Calculated properties

PBE predicts that C1 Ti2 (Fd-3m, No. 227) (+3% biaxial strain in the (001) plane, other dimensions held) has a density of states within about 0.4 eV of the Fermi level of 0.570 states/eV per atom, an energy relative to the unstrained cell of 21.45 meV/atom and a mean in-plane stress, positive in tension of 8.114 GPa.

revTPSS predicts that Cd4 Mn2 S3 Se3 (P3m1, No. 156) (on the lattice of Cd4Zn2S3Se3) (remark: doubtful: the run may have ended in a false, metastable or unconverged electronic or spin state) has a largest spin moment on one atom of 4.392 μB.